thermal ALD of Rh on Rh(111) from Rh(EtCp)(CO)2, then NH3, then H2, doses: 10 Pa for 2 s then 100 Pa for 10 s then 100 Pa for 10 s, with 5 s purges
functional: a mean-field microkinetic model on RPBE//rev-vdW-DF2 (worse than guessing on published processes)
remark: this model missed its lab check; the model has no sink for the precursor's carbon, so any that stays limits growth; unlimited, CVD-like growth from an endless supply of gas, with solid C favoured
net Rh GPC at 200 °C: 2.6 atoms/nm²